| compound | symmetry | case | functional | remark | result | lab value |
|---|---|---|---|---|---|---|
| Ta$_{2}$AgAl$_{5}$ | P4/mmm, No. 123 | Pt dopant on an Ag site, on 1 of 4 sublattice sites | revPBE | - | density of states within about 0.4 eV of the Fermi level 0.458 states/eV per atom | - |
| germanium (Ge) | I4$_{1}$/amd, No. 141 | - | HSE06 | - | theoretical band gap 0.29 eV | - |
| zinc-blende GaAs | F-43m | (110) surface, 12.2 Å film | PBE0@PBE | - | theoretical band gap 2.09 eV | bulk GaAs (F-43m): band gap 1.42 eV (300 K, bulk) |
| IrPtSi$_{2}$ | Pmn2$_{1}$, No. 31 | - | r²SCAN | doubtful: the average over energy may be far from the value at the Fermi level itself, and can even change the other way | density of states within about 0.4 eV of the Fermi level 0.132 states/eV per atom | - |
| beta-Ge3N4 | P63/m | neutral Ge vacancy, 28-atom cell | PBE | - | net spin moment of the cell 4 μB; largest spin moment on one atom 0.717 μB | - |
| 2H β-gallium selenide | - | 2D slab, 1 monolayer | PBE+D3(BJ) | - | electron effective mass 0.15 m_e | - |
| GeSi$_{3}$C$_{3}$Sn | P3m1, No. 156 | neutral C vacancy defect (next to 3 Si and 1 Sn), 32-site supercell | PBE | - | mean outward shift of the defect site's first shell of neighbours -0.101 Å; largest shift of a host atom 0.361 Å | - |
| Zr$_{4}$AlPb | P-6m2, No. 187 | (11-20) slab, 7.5 Å slab | PBEsol | - | mean distance to the nearest neighbour 2.875 Å; distance between the film's outermost nuclei 5.901 Å; shortest distance between two atoms 2.789 Å | - |
| ScHfZr$_{3}$AlN$_{2}$ | P3m1, No. 156 | - | PBEsol | - | density of states within about 0.4 eV of the Fermi level 0.670 states/eV per atom; energy of mixing from ScHf4AlN2 and ScZr4AlN2 in the P-6m2 structure 2.135 meV/atom | - |
| Ag$_{2}$PdSn | Pmmn, No. 59 | (100) slab, 7.0 Å slab | PET-MAD-S 1.6 (machine-learned potential) | - | surface energy 0.86 J/m2 | - |
| InGaSSe | P-6m2, No. 187 | neutral Ga vacancy defect, relative to the pure elements, supercell of 32 atoms | PBEsol+D3(BJ) | doubtful: it includes the strain energy of another functional's geometry | formation energy 3.12 eV | - |
| BaMg4La | F-43m | neutral Mg vacancy, 24-atom cell, from the pure elements | PET-MAD-S 1.6 (machine-learned potential) | - | formation energy 1.20 eV | - |
| ordered Hf$_{0.75}$Zr$_{0.25}$N | Pm-3m, No. 221 | C dopant on a N site (next to 6 Hf), on 1 of 16 sublattice sites | PBEsol | - | lattice constant a 4.519 Å; mean distance from the doped site to its 6 nearest neighbours 2.243 Å; change in volume per atom 0.489 % | - |
| Hf$_{8}$C$_{5}$ | R-3m, No. 166 | Zr dopant on a Hf site (3-fold site), doped with 12.5% zirconium | TPSS | - | density of states within about 0.4 eV of the Fermi level 0.415 states/eV per atom | - |
| diamond (carbon) | - | (110) slab, 3.8-Å-thick slab passivated with hydrogen | HSE06 | - | ionization potential 4.56 eV | - |
| ordered Ta$_{0.25}$Nb$_{0.75}$N | Cm, No. 8 | C dopant on a N site (next to 6 Nb), on 1 of 12 sublattice sites | MACE-MPA-0 (machine-learned potential) | - | substitution energy 2.14 eV | - |
| WMoO6 | P4mm | neutral Mo-on-W antisite, 32-atom cell | HSE06 | - | theoretical widest gap near the Fermi level 1.107 eV; theoretical gap between filled and empty levels 1.107 eV | - |
| Ta2BP | - | (11-20) film, about 8 Å thick (on the ordered crystal's own axes), with C for the outermost B | r2SCAN+SOC | - | work function 4.17 eV | - |
| Al$_{7}$BSb$_{4}$As$_{4}$ | Pm, No. 6 | - | PBEsol | - | volume 24.8 Å³/atom | - |
| RuFe$_{2}$Ni | P4/mmm, No. 123 | (110) slab, 6.3 Å slab | PBEsol | - | work function 4.71 eV | - |
| Ga$_{3}$As$_{2}$Sb | Imm2, No. 44 | (010) slab, 18.5 Å slab | revPBE | - | electron affinity 4.17 eV | - |
| TaRe | Cmmm | Mn substituting for Re, 1 in 16 | PBE | - | substitution energy 0.47 eV | - |
| ordered Ge$_{0.5}$Si$_{0.5}$O$_{2}$ | Cmmm, No. 65 | N dopant on an O site (next to 2 Ge and 1 Si), on 1 of 16 sublattice sites | PBE | - | substitution energy 4.34 eV | - |
| ordered Ga$_{0.75}$Al$_{0.25}$As | P3m1, No. 156 | (11-20) slab, 4.0 Å slab | PBEsol | - | electron affinity 3.79 eV | - |
| AlSb$_{2}$BiTe$_{5}$ | P3m1, No. 156 | - | rev-vdW-DF2 | - | lattice constant a 4.335 Å; lattice constant c 17.35 Å | - |
| potassium hexachloropalladate(IV) (K$_{2}$PdCl$_{6}$) | Fm-3m, No. 225 | (111) slab, 11.5 Å slab | HSE06@PBE | - | electron affinity 5.34 eV | - |
| NiZnSn$_{2}$ | P-3m1, No. 164 | (0001) biaxial strain, ε$_{∥}$ = -2% | PBEsol | - | density of states within about 0.4 eV of the Fermi level 0.394 states/eV per atom | - |
| InAl$_{2}$P$_{2}$As | Imm2, No. 44 | - | PBEsol | - | lattice constant a 3.999 Å; lattice constant b 12.04 Å; lattice constant c 5.666 Å; density 3.721 g/cm³; mean distance to the nearest neighbour 2.413 Å; shortest distance between two atoms 2.369 Å | - |
| Y$_{2}$Sc$_{3}$N$_{5}$ | Immm, No. 71 | (010) slab, 4.7 Å slab | PBE | - | ionization potential 3.05 eV | - |
| AgPS$_{3}$ | C2/m, No. 12 | (110) slab, 17.0 Å slab | vdW-DF-cx | - | electron affinity 4.11 eV | - |
| TiHfCN | R3m, No. 160 | neutral Ti vacancy defect, relative to the pure elements, supercell of 28 atoms | PET-MAD-S 1.6 (machine-learned potential) | - | formation energy 5.77 eV | - |
| CeSn$_{3}$ | - | (111)-oriented slab, roughly 8 Å in thickness, outermost Ce sites occupied by Y | PBE | - | mean distance to the nearest neighbour 3.253 Å; height between the outermost atoms 5.688 Å; distance from a replaced site to the nearest atom of the rest of the film 3.146 Å | - |